DFT results

When dried amorphous SiO2 with strained, exposed Si sites, 1.4 free OH/nm² and adsorbed ClF3 (molecular adsorption, coverage 0.69 nm⁻²) is calculated with rev-vdW-DF2//r2SCAN+rVV10 (remark: the same calculation in r2SCAN+rVV10 missed its lab check; one small patch, and a learned potential made the glass; the surface is metastable, as it has a lower form; at best metastable, as a reacted form is lower in r2SCAN+rVV10), the E_ad (negative values indicate attraction to the surface) is -0.53 eV. When SiMe3(NMe2) adsorbed on amorphous Al2O3 with 7.2 OH per nm² (coverage 0.90 per nm², intact) is calculated with ωB97M-V//r2SCAN+rVV10 (remark: not checked against measurements; one small patch, and a learned potential made the glass; the surface is metastable, as it has a lower form), the E_ad (negative values indicate attraction to the surface) is -1.30 eV. When clean p(2×2) Si(100) with tilted (buckled) surface dimers and adsorbed WCl6 (molecular adsorption, coverage 0.85 nm⁻²) is calculated with RPBE-D3//r2SCAN+rVV10 (remark: the same calculation in r2SCAN+rVV10 missed its lab check; partly dissociated, with a bond stretched by over 18%; at best metastable, as a reacted form is lower in r2SCAN+rVV10), the E_ad (negative values indicate attraction to the surface) is -2.72 eV. We ran ωB97M-V//r2SCAN+rVV10 on HCHO adsorbed on the fluorinated m-HfO2(-111) surface with a surface F density of 18.3 nm⁻² (molecular adsorption, coverage 0.76 nm⁻²) (remark: not checked against measurements; the surface is metastable, as it has a lower form; a bond of the surface opens) and found that its E_ad (negative values indicate attraction to the surface) is -1.00 eV.